formula & space group & system & method & remark & defect formation energy [eV] \\
\hline
monoclinic KLaGeSe$_{4}$ & P2$_{1}$ & neutral v$_{Se}$ center (site 2 of 4), 28-atom cell, from the pure elements & DFT-PBEsol & - & 1.19 \\
tetragonal BaRuRhP$_{2}$ & I-4m2 & neutral v$_{Ru}$ center, 25-atom cell, from the pure elements & hybrid DFT (HSE06) & doubtful: it includes the strain energy of another functional's geometry & 2.52 \\
triclinic NaLiMnS$_{2}$ & P1 & neutral v$_{Li}$ center, 30-atom cell, from the pure elements & MACE-MPA-0 (machine-learned potential) & - & 2.21 \\
Mg2YAg & Cmcm & neutral Mg vacancy, 32-atom cell, from the pure elements & r2SCAN+SOC & doubtful: it includes the strain energy of another functional's geometry & 1.57 \\
InGa4N5 & Imm2 & neutral Ga vacancy (site 2 of 2), 30-atom cell, from the pure elements & hybrid DFT (HSE06) & doubtful: it includes the strain energy of another functional's geometry & 7.76 \\
monoclinic Cd$_{2}$Hg$_{3}$STe$_{4}$ & Cm & neutral v$_{Hg}$ center (site 1 of 3), 30-atom cell, from the pure elements & PET-MAD-S 1.6 (machine-learned potential) & - & 1.37 \\
Sr2PtZn3Ge4 & P-4m2 & neutral Zn vacancy (5-fold site), 30-atom cell, from the pure elements & DFT-PBEsol & doubtful & 0.79 \\
Au3Cu7Ga4 & P-1 & neutral Ga vacancy (next to 4 Au and 6 Cu), 28-atom cell, from the pure elements & DFT-PBEsol & - & 1.18 \\